GaAlP2 (P-4m2), at 1.5 GPa; DFT-r2SCAN (remark: without LO-TO splitting); highest phonon wavenumber at q = 0 (without LO–TO splitting): 448 1/cm
Ga2Tl2SeTe3 (Fmm2); PET-MAD-S 1.6 (machine-learned potential) (remark: without LO-TO splitting); highest phonon wavenumber at q = 0 (without LO–TO splitting): 246 1/cm